Computed values

Ga3AsN2 in I-4m2 / optB88-vdW / N(E) within ~0.2 eV of EF: 0.108 states/eV per atom
W4Ta in R-3m / HSE06 / N(E) within ~0.2 eV of EF: 0.311 states/eV per atom